[HSE06@PBE] Al5P3As2 [C2]: calculated band gap = 2.2 eV
[GW (G0W0 from r²SCAN)] GaAlPAs [Pmm2, no. 25], at 1.5 GPa: calculated band gap = 1.9 eV